Computed values

Ca2Cu3Al (P63/mmc) by r2SCAN meta-GGA → width of the hyperbolic frequency range 0.00 eV, mean imaginary part of the interband dielectric function from 800 to 2500 nm 47
Mg3NiAg2In3 (P-62m) by r2SCAN meta-GGA → width of the hyperbolic frequency range 0.00 eV, mean imaginary part of the interband dielectric function from 800 to 2500 nm 48
Ba-Sc-Pt-Zn compound BaScPt2Zn (I-4m2, #119) by r2SCAN meta-GGA → width of the hyperbolic frequency range 0.00 eV, mean imaginary part of the interband dielectric function from 800 to 2500 nm 31
La-Ni-Pt-Al compound LaNiPt2Al4 (R-3m, #166) by r2SCAN meta-GGA → width of the hyperbolic frequency range 0.00 eV, mean imaginary part of the interband dielectric function from 800 to 2500 nm 30